Computed values

We ran rVV10 on BSe (boron monoselenide) in #160 and found that its CBM effective mass is 0.36 m0.

We ran GLLB-SC on Ba2PdPH in P21/m and found that its CBM effective mass is 0.70 m0.

When F6 Mg2 Pb1 in #162 is calculated with PBEsol, the CBM effective mass is 0.68 m0.

We ran r2SCAN on Cs2CuAgO2 in Fmmm and found that its CBM effective mass is 0.42 m0.

When Bi1 Br2 Ca8 Sb1 Te4 in #21 is calculated with HSE06 (remark: doubtful), the CBM effective mass is 0.34 m0.

When Bi2 Cs2 O5 in #1 is calculated with PBEsol, the CBM effective mass is 1.53 m0.

We ran MVS on O4 Pb1 Sr3 in #221 and found that its CBM effective mass is 0.61 m0.

We ran HISS+SOC on BaTa2O6 in C2/m and found that its CBM effective mass is 1.08 m0.

We ran HSE06 on Ca6 Hf1 Se8 in #225 and found that its CBM effective mass is 0.54 m0.

We ran PBEsol on Ag4CdHgBr8 in Amm2 and found that its CBM effective mass is 0.26 m0.

We ran r²SCAN+rVV10 on Pt1 S3 Si1 in #12 and found that its CBM effective mass is 0.56 m0.

When Al1 Ga1 Se4 Te1 in #82 is calculated with r2SCAN (remark: doubtful), the CBM effective mass is 0.30 m0.

When Cu2ZrS3 in C2/m is calculated with WC, the CBM effective mass is 1.07 m0.

We ran r²SCAN+D3(BJ) on a sheet of WMoSe2Te2 in Cm (1 layer) and found that its CBM effective mass is 0.46 m0.

When Al1 Ga1 In1 P3 in #8 is calculated with PBEsol (remark: doubtful), the CBM effective mass is 0.23 m0.

We ran TASK on Cs2TeI4 in I4/mmm and found that its CBM effective mass is 0.87 m0.

We ran PBEsol on CaMg3O12 in C2 and found that its CBM effective mass is 1.53 m0.

When Al2 In1 P2 Sb1 in #119 is calculated with LAK, the CBM effective mass is 0.40 m0.

When a two-dimensional crystal of Pt1 S6 Sn2 in #12 (1 layer thick) is calculated with LDA, the CBM effective mass is 0.74 m0.

When Ba1 F12 Mg2 Pb3 in #38 is calculated with r2SCAN (remark: doubtful), the CBM effective mass is 1.01 m0.

We ran GAM on AlVO4 (aluminium vanadate) in #63 (remark: doubtful) and found that its CBM effective mass is 2.53 m0.

We ran PBEsol on K4TlInCl6 in C2/m and found that its CBM effective mass is 0.56 m0.

We ran PBEsol on Al3 Ba2 Ga1 O8 in #143 and found that its CBM effective mass is 0.42 m0.

When Ba2 F6 Ni1 in #164 is calculated with PBEsol (remark: doubtful), the CBM effective mass is 4.55 m0.

We ran HSE12 on Cd3 Hg1 S2 Se2 in #160 and found that its CBM effective mass is 0.12 m0.

We ran r²SCAN+rVV10 on Ba1 O6 Pb1 Ti2 in #25 and found that its CBM effective mass is 0.82 m0.

We ran HISS on Ba3 Mo1 O6 in #12 and found that its CBM effective mass is 0.80 m0.

When BaMnP2S8 in P-3 is calculated with HSEsol, the CBM effective mass is 1.32 m0.

We ran PBEsol on Ga2 Ge2 O7 in #15 and found that its CBM effective mass is 0.29 m0.

We ran MS1 on Au1 P1 Sr1 in #36 (remark: doubtful: the gap is so narrow that the bands may be inverted) and found that its CBM effective mass is 0.30 m0.

When a two-dimensional crystal of CoS2O6F2 (cobalt(II) fluorosulfate) in #147 (2L) is calculated with rVV10, the CBM effective mass is 6.35 m0.

When InAl4P2As3 in Cm is calculated with r2SCAN (remark: doubtful), the CBM effective mass is 0.33 m0.